{"formula": "Sc2Rh5In", "sg": "Pbam", "xc": "r2SCAN", "electrons per atom (filled shells, In 5p)": 2.3, "band centre from the Fermi level (filled shells, In 5p) [eV]": -3.03}
{"formula": "Mn2YP2", "sg": "I4/mmm", "xc": "r2SCAN", "electrons per atom (filled shells, Y 4d)": 2.2, "electrons per atom (filled shells, Mn 3d)": 5.8, "band centre from the Fermi level (filled shells, Mn 3d) [eV]": -2.73, "electrons per atom (filled shells, P 3p)": 3.9, "band centre from the Fermi level (filled shells, P 3p) [eV]": -4.42}
{"formula": "Mo2Ta6Ti", "sg": "C2/m", "xc": "r2SCAN", "electrons per atom (filled shells, Ti 3d)": 2.8, "band centre from the Fermi level (filled shells, Ti 3d) [eV]": -1.31, "electrons per atom (filled shells, Ta 5d)": 4.0, "band centre from the Fermi level (filled shells, Ta 5d) [eV]": -1.90, "electrons per atom (filled shells, Mo 4d)": 5.4, "band centre from the Fermi level (filled shells, Mo 4d) [eV]": -1.92}
{"formula": "RbMgZnCl5", "sg": "C2/c", "xc": "r2SCAN+rVV10", "electrons per atom (filled shells, Rb 4p)": 6.0, "band centre from the valence band top (filled shells, Rb 4p) [eV]": -8.08, "electrons per atom (filled shells, Zn 3d)": 10, "band centre from the valence band top (filled shells, Zn 3d) [eV]": -4.80, "electrons per atom (filled shells, Cl 3p)": 5.7, "band centre from the valence band top (filled shells, Cl 3p) [eV]": -1.23}
{"formula": "C6H11NO3", "sg": "P2_1", "xc": "r2SCAN+rVV10", "electrons per atom (filled shells, N 2p)": 3.2, "band centre from the valence band top (filled shells, N 2p) [eV]": -6.40}
{"formula": "CsNa2Be6B5O15", "sg": "C2", "xc": "r2SCAN", "electrons per atom (filled shells, Cs 5p)": 5.9, "band centre from the valence band top (filled shells, Cs 5p) [eV]": -6.32, "electrons per atom (filled shells, B 2p)": 1.1, "band centre from the valence band top (filled shells, B 2p) [eV]": -4.55, "electrons per atom (filled shells, O 2p)": 5.0, "band centre from the valence band top (filled shells, O 2p) [eV]": -3.16}
{"formula": "Sc6MnPd5", "sg": "Immm", "xc": "r2SCAN", "electrons per atom (filled shells, Sc 3d)": 1.8, "band centre from the Fermi level (filled shells, Sc 3d) [eV]": -2.25, "electrons per atom (filled shells, Mn 3d)": 5.5, "band centre from the Fermi level (filled shells, Mn 3d) [eV]": -3.56, "electrons per atom (filled shells, Pd 4d)": 9.3, "band centre from the Fermi level (filled shells, Pd 4d) [eV]": -3.69}
{"formula": "YTaON2", "sg": "Pnma", "xc": "r2SCAN", "electrons per atom (filled shells, N 2p)": 4.2, "band centre from the valence band top (filled shells, N 2p) [eV]": -2.40}
{"formula": "Zn3Mn4Sc2C3", "sg": "C2/c", "xc": "r2SCAN", "electrons per atom (filled shells, C 2p)": 3.4, "band centre from the Fermi level (filled shells, C 2p) [eV]": -4.44}
{"formula": "TlK3Cs2F6", "sg": "C2/m", "xc": "r2SCAN", "electrons per atom (filled shells, Cs 5p)": 5.9, "band centre from the valence band top (filled shells, Cs 5p) [eV]": -6.19, "electrons per atom (filled shells, K 3p)": 6.0, "band centre from the valence band top (filled shells, K 3p) [eV]": -10.92, "electrons per atom (filled shells, Tl 6s)": 1.8, "band centre from the valence band top (filled shells, Tl 6s) [eV]": -2.58}
{"formula": "IrCoZr2Sb2", "sg": "Pm", "xc": "r2SCAN", "electrons per atom (filled shells, Zr 4d)": 3.1, "band centre from the valence band top (filled shells, Zr 4d) [eV]": -2.12, "electrons per atom (filled shells, Co 3d)": 8.1, "band centre from the valence band top (filled shells, Co 3d) [eV]": -1.24, "electrons per atom (filled shells, Ir 5d)": 8.1, "band centre from the valence band top (filled shells, Ir 5d) [eV]": -2.80}
{"formula": "YLaAsS", "sg": "R3m", "xc": "r2SCAN+rVV10", "electrons per atom (filled shells, La 5d)": 2.1, "electrons per atom (filled shells, La 4f)": 0.2, "band centre from the Fermi level (filled shells, La 4f) [eV]": -2.46, "electrons per atom (filled shells, Y 4d)": 2.0, "electrons per atom (filled shells, As 4s)": 1.5, "band centre from the Fermi level (filled shells, As 4s) [eV]": -10.91}
{"formula": "CuIr4Ca2Ge3", "sg": "P-4m2", "xc": "r2SCAN", "electrons per atom (filled shells, Ge 4p)": 3.0, "band centre from the Fermi level (filled shells, Ge 4p) [eV]": -4.16}
{"formula": "SnPt2SrSi", "sg": "P4/nmm", "xc": "r2SCAN", "electrons per atom (filled shells, Si 3p)": 3.0, "band centre from the Fermi level (filled shells, Si 3p) [eV]": -4.08}
{"formula": "Eu2CdZn", "sg": "P4/mmm", "xc": "r2SCAN", "electrons per atom (filled shells, Eu 5d)": 2.0, "band centre from the Fermi level (filled shells, Eu 5d) [eV]": -1.71, "electrons per atom (filled shells, Eu 4f)": 6.9, "band centre from the Fermi level (filled shells, Eu 4f) [eV]": -0.44, "electrons per atom (filled shells, Cd 4d)": 9.9, "band centre from the Fermi level (filled shells, Cd 4d) [eV]": -8.95}
{"formula": "In2AuPdSr", "sg": "P4/nmm", "xc": "r2SCAN", "electrons per atom (filled shells, Pd 4d)": 9.4, "band centre from the Fermi level (filled shells, Pd 4d) [eV]": -3.00, "electrons per atom (filled shells, Au 5d)": 9.6, "band centre from the Fermi level (filled shells, Au 5d) [eV]": -4.85, "electrons per atom (filled shells, In 5s)": 1.4, "band centre from the Fermi level (filled shells, In 5s) [eV]": -5.60}
{"formula": "Mo2YbKO8", "sg": "Pbcn", "xc": "r2SCAN", "electrons per atom (filled shells, K 3p)": 6.0, "band centre from the valence band top (filled shells, K 3p) [eV]": -11.02, "electrons per atom (filled shells, Yb 5d)": 1.1, "band centre from the valence band top (filled shells, Yb 5d) [eV]": -3.30, "electrons per atom (filled shells, Yb 4f)": 13, "band centre from the valence band top (filled shells, Yb 4f) [eV]": -1.39}
{"formula": "InMgY6", "sg": "P4/mmm", "xc": "r2SCAN", "electrons per atom (filled shells, Y 4d)": 2.1, "band centre from the Fermi level (filled shells, Y 4d) [eV]": -1.01, "electrons per atom (filled shells, In 5s)": 1.2, "band centre from the Fermi level (filled shells, In 5s) [eV]": -5.57, "electrons per atom (filled shells, In 5p)": 2.7, "band centre from the Fermi level (filled shells, In 5p) [eV]": -1.58}
{"formula": "ZnTbB5O10", "sg": "P2_1/c", "xc": "r2SCAN", "electrons per atom (filled shells, O 2p)": 4.9, "band centre from the valence band top (filled shells, O 2p) [eV]": -3.10}
{"formula": "Ga4Ru5Ta", "sg": "P4/mmm", "xc": "r2SCAN", "electrons per atom (filled shells, Ga 4p)": 2.0, "band centre from the Fermi level (filled shells, Ga 4p) [eV]": -3.98}
{"formula": "ZnAg6F12", "sg": "R-3", "xc": "r2SCAN", "electrons per atom (filled shells, Ag 4d)": 9.5, "band centre from the Fermi level (filled shells, Ag 4d) [eV]": -2.28, "electrons per atom (filled shells, Zn 3d)": 9.9, "band centre from the Fermi level (filled shells, Zn 3d) [eV]": -4.06, "electrons per atom (filled shells, F 2p)": 5.7, "band centre from the Fermi level (filled shells, F 2p) [eV]": -4.01}
{"formula": "Cu2SbTe", "sg": "P-6m2", "xc": "r2SCAN", "electrons per atom (filled shells, Cu 3d)": 9.7, "band centre from the Fermi level (filled shells, Cu 3d) [eV]": -3.42, "electrons per atom (filled shells, Sb 5s)": 1.8, "band centre from the Fermi level (filled shells, Sb 5s) [eV]": -9.41, "electrons per atom (filled shells, Sb 5p)": 3.5, "band centre from the Fermi level (filled shells, Sb 5p) [eV]": -3.48}
{"formula": "Ni2BaSi2", "sg": "Cmcm", "xc": "r2SCAN", "electrons per atom (filled shells, Ba 5p)": 6.0, "band centre from the Fermi level (filled shells, Ba 5p) [eV]": -13.68, "electrons per atom (filled shells, Ni 3d)": 8.9, "band centre from the Fermi level (filled shells, Ni 3d) [eV]": -2.33, "electrons per atom (filled shells, Si 3p)": 3.3, "band centre from the Fermi level (filled shells, Si 3p) [eV]": -3.21}
{"formula": "PdPt2AgB", "sg": "P4/mmm", "xc": "r2SCAN", "electrons per atom (filled shells, Pd 4d)": 9.3, "band centre from the Fermi level (filled shells, Pd 4d) [eV]": -2.85, "electrons per atom (filled shells, Pt 5d)": 9.0, "band centre from the Fermi level (filled shells, Pt 5d) [eV]": -3.29, "electrons per atom (filled shells, Ag 4d)": 9.9, "band centre from the Fermi level (filled shells, Ag 4d) [eV]": -3.74}